Relaxed structures from a DFT study of the gas-phase ligand exchange CrO2Cl2 + AlI3 → CrO2ClI + AlClI2

They can include metastable forms and fragments. Learned potentials proposed many of the starting structures.

The products' complex (1 Al, 2 Cl, 1 Cr, 3 I and 2 O atoms, singlet), relaxed in ωB97X-D3(BJ):
9
pbc="F F F"
Cr 0.431 0.928 1.18
Cl 1.159 0.632 3.111
Cl -0.529 -3.282 -0.677
O -0.904 1.638 1.204
O 0.313 -0.432 0.361
Al -0.581 -1.237 -1.12
I -2.77 -0.116 -1.062
I 1.893 2.284 -0.149
I 0.988 -0.416 -2.849

The reactants' complex (1 Al, 2 Cl, 1 Cr, 3 I and 2 O atoms, singlet), relaxed in ωB97X-D3(BJ):
9
pbc="F F F"
Cr 0.659 -1.278 -0.455
Cl 0.066 -3.099 0.355
Cl 2.668 -1.339 -0.992
O 0.417 -0.12 0.596
O -0.165 -1.005 -1.69
Al -0.724 1.47 0.575
I -0.238 2.472 2.756
I -2.896 0.341 0.282
I 0.214 2.558 -1.428

The products' complex (1 Al, 2 Cl, 1 Cr, 3 I and 2 O atoms, singlet), relaxed in ωB97X-D3(BJ):
9
pbc="F F F"
Cr -0.315 1.024 -1.151
Cl 1.604 0.301 1.765
Cl 1.54 1.896 -1.5
O -1.149 1.072 -2.415
O -0.206 -0.49 -0.656
Al 0.385 -1.245 1.001
I -1.556 2.167 0.542
I 1.521 -3.305 0.321
I -1.824 -1.42 2.093

The reactants' complex (1 Al, 2 Cl, 1 Cr, 3 I and 2 O atoms, singlet), relaxed in ωB97X-D3(BJ):
9
pbc="F F F"
Cr 0.523 1.322 -0.502
Cl -0.201 3.112 0.272
Cl 2.505 1.536 -1.095
O -0.306 0.944 -1.706
O 0.409 0.181 0.587
Al -0.569 -1.514 0.63
I -2.848 -0.62 0.34
I 0.04 -2.398 2.831
I 0.445 -2.563 -1.358

A free molecule (1 Cl, 1 Cr, 1 I and 2 O atoms, singlet), relaxed in ωB97X-D3(BJ):
5
pbc="F F F"
Cr -0.12 -0.129 0.022
Cl -0.572 1.032 1.719
I 1.703 0.861 -1.277
O -1.336 -0.232 -0.902
O 0.326 -1.532 0.438
